First-principles data

| Formula | Symmetry | System | Method | Result |
|---|---|---|---|---|
| IGZO | P2/m, monoclinic | zinc–hafnium complex (Zn_Ga–Hf_In), alloy with ordered site occupancy | hybrid DFT (HSE06) | complex binding energy (E_F at the VBM, positive = bound) 0.07 eV; complex binding energy (E_F at midgap, positive = bound) 0.36 eV; complex binding energy (E_F at the CBM, positive = bound) 0.36 eV; complex binding energy (neutral defects, positive = bound) 2.73 eV |
| o-hafnia | Pca21, orthorhombic | hydrogen–silicon complex (H_i–Si_Hf) | PBE0 | complex binding energy (Si_Hf⁰ + H_i⁺¹ ⇌ (Si_Hf–H_i)⁺¹, positive = bound) 0.82 eV; complex binding energy (Si_Hf⁰ + H_i⁻¹ ⇌ (Si_Hf–H_i)⁻¹, positive = bound) 1.60 eV |